Ta2Ni2GeSi (space group Pmc21, No. 26), Ga-on-Si substitution, substitution level 1/4 by optPBE-vdW => density of states within about 0.4 eV of the Fermi level 0.576 states/eV per atom